Simulation summary

We ran DFT (PBEsol) on Hf1 N4 V1 Zr2 (Pmmm) (in the unit cell of HfZr2NbN4) and found that its total magnetic moment per atom is 0.2 μB/atom. We ran vdW-DF2 on NiWO4 (P2/c) (-3% biaxial strain in the (100) plane) (remark: not the ground state) and found that its total magnetic moment per atom is 0.3 μB/atom.